cubic Hf$_{2}$Pd (Fm$\bar{3}$m, cubic)
functional: rev-vdW-DF2
density of states N(E) averaged over approximately E$_{F}$ ± 0.2 eV: 1.494 states/eV per atom
mean Fermi velocity ⟨v$_{F}$⟩: 3.058 10⁵ m/s